compound & case & theory & remark & shortest bond length Ru-Al [Å] & longest bond length Ru-Al [Å] & shortest bond length Ru-Ru [Å] & longest bond length Ru-Ru [Å] & bond length Ru-C (to the adsorbate) [Å] \\
\hline
bare RuAl (110) substrate & surface Ru atom (bonded to 6 Al and 4 Ru, and to C of the adsorbate; level with the adsorbate-free surface's top heavy atom) beside intact adsorbed COS, surface concentration Γ = 1.00 nm⁻² & r2SCAN+rVV10 & at best metastable, as a reacted form is lower & 2.57 & 2.72 & 2.91 & 2.97 & 1.98 \\